Calculated properties

compound & symmetry & system & functional & remark & result \\
\hline
alpha-Al2O3 & R-3c & C on O's site next to C on O's site, charge 0, spin 1, about C1 symmetry, nucleus: Al with 5 O at 1.86 to 2.01 Å and 1 C at 1.98 Å, 1.98 Å from the atom with the most spin, mean of 2 alike & DD-PBE0 on HSE06 geometries & the isotropic part lacks core polarization & isotropic ²⁷Al hyperfine coupling a 74.9 MHz; axial ²⁷Al hyperfine coupling b (A∥ = a + 2b) 5.97 MHz \\
bare Al(111) surface & - & band of the symmetric C-H stretch of CH3 bonded to Si (3 modes per cell) at the reacting site after the step SiMe3(NMe2) → SiMe3* + NMe2*, 1.1 nm² supercell & r2SCAN+rVV10 & the product may have lower forms & mean length of the stretching bonds 1.096 Å; Cartesian force constant between the bond's two atoms (along the bond) 29.7 eV/Å² \\
amorphous ternary oxide containing indium and zinc in a mole ratio of 1 to 3 & - & Zn atom (bonded to 4 O; 3.43 Å from the defect) at an O vacancy (charge 0; the missing O was bonded to 2 In and 1 Zn; nearest metals In at 2.0 Å, In at 2.1 Å, Zn at 2.6 Å, Zn at 2.8 Å and Zn at 3.4 Å) & HSE06 on r2SCAN geometries & such values missed their lab check; a learned potential made the glass; it may ionize in a larger cell & quadrupole coupling C_Q of ⁶⁷Zn -22.6 MHz \\
α-cristobalite SiO2(101) with 4.9 single silanols per nm² & - & band of the O-H stretch of weakly hydrogen-bonded OH bonded to Si (the lower in wavenumber of 2 such; 3 modes per cell) at the reacting site before the step O-SiMe3* + AlCl3 → O-AlCl2* + SiMe3Cl (earlier: SiMe3(NMe2) binds at O-H and loses NMe2 as HNMe2), 1.6 nm² cell & DFT-PBEsol & not checked against measurements; rough, from few k-points & infrared intensity (per cell, summed over both in-plane directions) 1600 km/mol \\
H diffusion in fcc Cu along the Σ3 (111) symmetric tilt grain boundary with tilt axis [1-10] & - & - & DFT-PBEsol & the same calculation in r2SCAN missed its lab check & migration barrier of the interstitial H (along [1-10]) 0.40 eV; migration barrier of the interstitial H (along [11-2]) 0.40 eV \\
zinc-blende GaP & F-43m, No. 216 & complex formed by hydrogen at an interstitial site and a substitutional zinc impurity at the gallium site, ground-state configuration in each charge state & DFT-r2SCAN & the pair may not be bound; not checked against measurements & relaxation volume (charge -2, Fermi level at the valence band top) 2.4 Å³; relaxation volume (charge -2, Fermi level at the conduction band bottom) 8.5 Å³; slope of the formation energy with tensile biaxial strain in the (001) plane (charge -2, Fermi level at the valence band top, minimum over orientations) -18 meV/%; slope of the formation energy with tensile biaxial strain in the (001) plane (charge -2, Fermi level at the valence band top, maximum over orientations) -14 meV/%; slope of the formation energy with tensile strain under uniaxial stress along [110] (charge -2, Fermi level at the valence band top, minimum over orientations) -14 meV/%; slope of the formation energy with tensile strain under uniaxial stress along [110] (charge -2, Fermi level at the valence band top, maximum over orientations) 0 meV/% \\
gas-phase dissociation MnCp(CO)(PH3) → Mn(CO)(PH3) + Cp & - & - & B2GP-PLYP-D3(BJ)//ωB97X-D3(BJ) & not checked against measurements; a ground state's spin is unsure; spin-contaminated & bond dissociation energy at 0 K 3.76 eV \\
entrance-channel complex of the gas-phase SiH3N(CH3)2 + SnCl4 → SiH2ClN(CH3)2 + SnHCl3 exchange reaction & - & in the singlet electronic state & r2SCAN-D4//ωB97X-D3(BJ) & not checked against measurements & enthalpy at 298 K relative to the separated reactants -44.6 kJ/mol \\
hydrogenated amorphous silicon carbonitride (a-SiCN:H, 21 at.% H, Si46N32C26H28 cell) & - & reaction Si-H + HBr → Si-Br + H2 of one molecule with one Si-H bond, at one 1.49 Å bond picked for a low transition state, with the attacked Si bonded to H at 1.49, N at 1.81, C at 1.94 and C at 2.13 Å, and the leaving H to 1 Si & transition-state theory on r2SCAN+rVV10 & not checked against measurements; the glass is a bond-switching model; this glass's gap and easiest reactions may be those of defects; the highest of 2 saddles; no tunnelling or back reaction & log10 of the rate constant in s⁻¹ (once the molecule is beside the bond, 400 °C) 8.9; log10 of the rate per bond in s⁻¹ (in equilibrium with the gas at 1 bar, 400 °C) 5.3; log10 of the rate constant in s⁻¹ (once the molecule is beside the bond, 900 °C) 10.8; log10 of the rate per bond in s⁻¹ (in equilibrium with the gas at 1 bar, 900 °C) 5.8 \\
H interstitial close to the Si(001)/HfO2 interface & - & 0.6 Å into the a-HfO2 layer from interface 2 with the lower (001) face of Si, bonds to 1 O when charged +1, to 1 Si when charged -1 & HISS & one site in one model; the same calculation in HSE06 missed its lab check & transition level above valence band of Si (+1/-1) 1.00 eV \\
thermal ALD process for TiN with Ti(CH3)Cl3 as the first precursor and (CH3)3CNH2 as the second reactant on N- and Ti-co-terminated TiN(100) & - & doses: 10 Pa for 2 s then 100 Pa for 10 s, with 5 s purges & a mean-field microkinetic model on r2SCAN+rVV10//rev-vdW-DF2 (worse than guessing on published processes) & this model missed its lab check; the model lacks some of a nitride's states, so a lack of growth may be false; growth from the precursor alone may be false; the model has no sink for the precursor's carbon, so any that stays limits growth; no growth of TiN; that may be false, as this functional puts deposition too far uphill & net N growth per cycle (100 °C) 0.00 atoms/nm²; net Ti growth per cycle (100 °C) 0.00 atoms/nm² \\
amorphous ternary oxide containing gallium and zinc in a mole ratio of 2 to 1 & - & Ga atom (with a share of the trapped electrons; neighbours O at 1.82, 1.88 and 1.93 Å; nearest metal Ga at 2.44 Å; 5.41 Å from the defect) at interstitial H (charge -1; as a hydroxyl; nearest metals Ga at 2.4 Å, Zn at 2.5 Å, Zn at 2.7 Å, Ga at 3.2 Å and Ga at 3.2 Å) & HSE06 ΔSCF on r2SCAN geometries & not checked against measurements; a learned potential made the glass; metals trap two of the electrons; without the cell's charged background, about 0.2 eV higher per unit of positive charge & core-level Ga 2p binding-energy shift (relative to its element's mean in the defect-free film) -0.85 eV \\